Calculated properties

Formula, Space group, Case, Functional, Remark, Result
BaYSe2F, P4/mmm, -, DFT (PBEsol), -, "lowest zone-centre optic mode frequency (negative when imaginary) 40.92 cm^-1; average ε∞ 5.818; n_avg (long-wavelength limit, mean over directions) 2.412; birefringence n∥ − n⊥ relative to the optic axis -0.390"
RbO2Cl, Cmcm, on the lattice of KO2Cl, DFT (PBEsol), -, "lowest zone-centre optic mode frequency (negative when imaginary) 25.19 cm^-1; average ε∞ 2.796; n_avg (long-wavelength limit, mean over directions) 1.672"
ScNbRu4, F-43m, on the lattice of ScNbCo4, HSE06 hybrid DFT, -, lowest zone-centre optic mode frequency (negative when imaginary) -114.1 cm^-1
Cu2MgGeTe4, I-42m, -, DFT (PBEsol), -, lowest zone-centre optic mode frequency (negative when imaginary) 42.35 cm^-1; orientation-averaged phonon thermal conductivity at 300 K 5.315 W/mK; κph(300 K) perpendicular to the c axis 5.750 W/mK; lattice thermal conductivity in the c direction at 300 K 4.444 W/mK; orientation-averaged phonon thermal conductivity at 300 K for isotopically pure material 5.414 W/mK
NaLaTe2, R-3m, -, r2SCAN+D4, -, "lowest zone-centre optic mode frequency (negative when imaginary) 88.78 cm^-1; average ε∞ 6.362; n_avg (long-wavelength limit, mean over directions) 2.522; birefringence n∥ − n⊥ relative to the optic axis -0.283"
CaO2, Cmcm, -, HSE06 hybrid DFT, -, lowest zone-centre optic mode frequency (negative when imaginary) 56.47 cm^-1
Cs2NbO3F, I4mm, on the lattice of Rb2NbO3F, r2SCAN meta-GGA, -, "lowest zone-centre optic mode frequency (negative when imaginary) -79.92 cm^-1; average ε∞ 4.006; n_avg (long-wavelength limit, mean over directions) 2.002; birefringence n∥ − n⊥ relative to the optic axis -0.232"
infinite-layer CaCuO2, -, "+1.5% uniaxial strain along [110], other dimensions held", PET-MAD-S 1.6 (machine-learned potential), -, lowest zone-centre optic mode frequency (negative when imaginary) 118.4 cm^-1
Y2BiSbSe6, Pm, on the lattice of Y2BiSbS6, r2SCAN meta-GGA, -, lowest zone-centre optic mode frequency (negative when imaginary) 52.89 cm^-1
1T-HfS2, P-3m1, -0.75% biaxial strain in the (0001) plane, r2SCAN+D3(BJ), -, lowest zone-centre optic mode frequency (negative when imaginary) 161.3 cm^-1; orientation-averaged phonon thermal conductivity at 300 K 14.94 W/mK; κph(300 K) perpendicular to the c axis 21.03 W/mK; lattice thermal conductivity in the c direction at 300 K 2.755 W/mK; orientation-averaged phonon thermal conductivity at 300 K for isotopically pure material 15.06 W/mK
ScLaSi2, Amm2, -, HSE12, -, lowest zone-centre optic mode frequency (negative when imaginary) 162.2 cm^-1
VRh3, Pm-3m, "+2.4% uniaxial strain along [001], other dimensions held", PET-MAD-S 1.6 (machine-learned potential), -, lowest zone-centre optic mode frequency (negative when imaginary) 114.4 cm^-1
Pd5Mn, Cmmm, -, DFT (PBEsol), -, lowest zone-centre optic mode frequency (negative when imaginary) 128.4 cm^-1
Zr2In2N, R-3m, -, MACE-MPA-0 (machine-learned potential), -, lowest zone-centre optic mode frequency (negative when imaginary) 53.13 cm^-1
CuGePS, R3m, +2.25% shear strain between [1-100] and [11-20], DFT (PBEsol), -, lowest zone-centre optic mode frequency (negative when imaginary) 71.61 cm^-1
HfSnPtSe6, R3, -1.2% biaxial strain in the (0001) plane, PET-OMat-S+D3(BJ) (machine-learned potential), -, lowest zone-centre optic mode frequency (negative when imaginary) 24.80 cm^-1
beta1-Cu3Al, Fm-3m, +0.75% uniaxial strain along [111], BLYP, -, lowest zone-centre optic mode frequency (negative when imaginary) 127.2 cm^-1
MgHfZnGa, Pmmm, "+2.25% biaxial strain in the (010) plane, other dimensions held", MACE-MPA-0 (machine-learned potential), -, lowest zone-centre optic mode frequency (negative when imaginary) 96.39 cm^-1
InAsSb2Se2Te4, Pm, -, rVV10, -, lowest zone-centre optic mode frequency (negative when imaginary) -46.85 cm^-1
TaTiAu8, Cmmm, -, PET-OMAD-S (machine-learned potential), -, lowest zone-centre optic mode frequency (negative when imaginary) 54.97 cm^-1
LaGaO3, P6_3/mmc, -, DFT (PBEsol), -, "lowest zone-centre optic mode frequency (negative when imaginary) 68.13 cm^-1; average ε∞ 4.506; n_avg (long-wavelength limit, mean over directions) 2.123; birefringence n∥ − n⊥ relative to the optic axis -0.018"
MnAu5, Cmmm, -, DFT (PBEsol), -, lowest zone-centre optic mode frequency (negative when imaginary) 64.18 cm^-1
MnPtNi4, Cmmm, +1.5% uniaxial strain along [100], r2SCAN meta-GGA, -, lowest zone-centre optic mode frequency (negative when imaginary) 136.0 cm^-1
HfNiZn2, F-43m, on the lattice of HfPdZn2, r2SCAN meta-GGA, "doubtful: differences from other cells or methods may come from unequal k-meshes, smearings or other settings", lowest zone-centre optic mode frequency (negative when imaginary) 105.9 cm^-1